Simulation summary

According to SCAN, ordered Cd$_{0.5}$Zn$_{0.5}$ClBr [Cm, #8] (remark: doubtful: it includes the strain energy of another functional's geometry) has an E$_{form}$ of -1.19 eV atom⁻¹.

At the DFT (PBEsol) level, Sn$_{2}$BiNaO$_{6}$ [R3, #146] shows an average ε$_{∞}$ of 5.109, a zero-frequency electronic refractive index (directional average) of 2.260 and an extraordinary minus ordinary refractive index of -0.097.

At the DFT (PBE) level, the (0001) face of SnMn$_{3}$ [P6$_{3}$/mmc, #194] (6.5 Å slab) shows a spin polarization around the Fermi energy of -41.86 % and a maximum site-projected spin moment of 3.361 μB.

According to r2SCAN meta-GGA, Cd3ZnTeSe3 [Amm2] has a hole effective mass m$_{h}$* harmonically averaged over directions of 0.239 m_0 and a formation energy referenced to the Amm2 phases of Cd$_{3}$ZnTe$_{4}$ and Cd$_{3}$ZnSe$_{4}$ of -2.720 meV atom⁻¹.

According to DFT-LDA, MoNbB$_{4}$ [Pmmm, #47] has a density of electronic states g(E) within roughly 0.4 eV on either side of the Fermi level of 0.408 states/eV per atom.

At the DFT (PBEsol) level, the (100) face of WTaSi$_{4}$ [C2/m, #12] (4.0 Å slab) shows a workfunction of 4.43 eV.

At the DFT (PBE) level, Sc2AsPO8 [I-4m2] shows an E$_{form}$ of -2.54 eV atom⁻¹.

According to DFT (PBE), neutral $\mathrm{V_{W}}$ (site 1 of 2) in ordered W$_{0.75}$Mo$_{0.25}$Si$_{2}$ [Pmmm, #47] (24 atoms/cell) has a mean outward NN displacement Δr around the defect of -0.060 Å and a largest host-atom relaxation distance of 0.077 Å.

At the DFT (PBEsol) level, a (100)-cut slab of Ti$_{2}$Hf (approximately 7 Å thick, {111} in cubic notation, with niobium replacing the outermost titanium) shows an average nearest-neighbour interatomic distance of 2.757 Å, a thickness between the outermost atoms of 5.141 Å and a nearest-neighbor distance between a substituted site and the rest of the film of 2.671 Å.

According to DFT (PBEsol), the (001) face of rammelsbergite (NiAs$_{2}$) [Pnnm, #58] (7.1 Å slab) has a surface energy per unit area of 1.24 J m⁻².

According to DFT (PBEsol), $\mathrm{Se_{Br}}$ in PdCs$_{2}$Br$_{4}$ [P4/mmm, #123] (1 out of 16) has a cell spin magnetic moment of 1 μB and a maximum site-projected spin moment of 0.452 μB.

At the DFT (PBE) level, the (11$\bar{2}$0) face of ordered AlP$_{0.25}$As$_{0.5}$Sb$_{0.25}$ [R3m, #160] (4.1 Å slab) shows an EA of 3.69 eV.

According to DFT-LDA, the (11-20) surface of CoPt2NiSi2 [R3m] (3.9 Å film) (remark: doubtful: it includes the strain energy of another functional's geometry) has a surface energy per unit area of 2.35 J m⁻².

According to revPBE, the (001) surface of rock-salt SnTe [Fm-3m] (15.7 Å film) (remark: doubtful: it includes the strain energy of another functional's geometry) has a surface energy per unit area of 0.11 J m⁻².

At the r2SCAN meta-GGA level, $\mathrm{Mo_{Zr}}$ in Ta$_{4}$ZrC$_{5}$ [R$\bar{3}$m, #166] (1 out of 4) shows a cell parameter a of 3.177 Å, a c-axis length of 39.00 Å, a ⟨d$_{NN}$⟩ (dopant site, 6-fold coordination) of 2.276 Å and a relative change in volume per atom of -1.050 %.

According to PBE0@PBE, the (110) face of zincblende CdS (10.5 Å slab) has a calculated direct gap E$_{g}$,dir of 3.100 eV. Experiment gives bulk CdS (sphalerite, F-43m) a band gap of 2.42 eV (298 K).